First-principles data

According to ωB97M-V/SMD//B3LYP-D4, the first transition state in the aqueous cleavage of the Si-N bond of Si(NH2)2F-NHSiH3 (a cluster model of silicon nitride) by F⁻ (4 further explicit waters, etchant at 1 mol/L, associative path; at this point: Si-O forms and H transfer) has a Wiberg bond index of the Si–N bond to the leaving group of 0.72, a q_IAO(central Si) of 1.82 e, a charge of the departing N atom in the intrinsic atomic orbital basis of -1.19 e and a Si-O Wiberg bond order (forming bond) of 0.15.
At the ωB97M-V/SMD//B3LYP-D4 level, the fifth transition state in the aqueous cleavage of the Si-N bond of Si(NH2)2F-NH2 (a cluster model of silicon nitride) by water (helped by H3PO4) (3 further explicit waters, etchant at 1 mol/L, associative path; at this point: Si-N breaks) shows a Wiberg bond index of the Si–N bond to the leaving group of 0.07, a q_IAO(central Si) of 1.89 e and a charge of the departing N atom in the intrinsic atomic orbital basis of -0.86 e.
According to ωB97M-V/SMD//B3LYP-D4, the second intermediate in the aqueous cleavage of the Si-N bond of Si(NH2)3-NHSiH3 (a cluster model of silicon nitride) by NH2OH (by its O) (3 further explicit waters, etchant at 1 mol/L, associative path; at this point: adduct) has a Wiberg bond index of the Si–N bond to the leaving group of 0.54, a q_IAO(central Si) of 1.72 e, a charge of the departing N atom in the intrinsic atomic orbital basis of -1.00 e and a Wiberg bond order of the new Si–O bond of 0.57.
At the ωB97M-V/SMD//B3LYP-D4 level, the second transition state in the aqueous cleavage of the Si-N bond of Si(OH)3-NHSi(OH)3 (a cluster model of silicon nitride) by F⁻ (3 further explicit waters, etchant at 1 mol/L, associative path; at this point: H transfer) shows a Wiberg bond index of the Si–N bond to the leaving group of 0.49, a q_IAO(central Si) of 1.88 e and a charge of the departing N atom in the intrinsic atomic orbital basis of -1.09 e.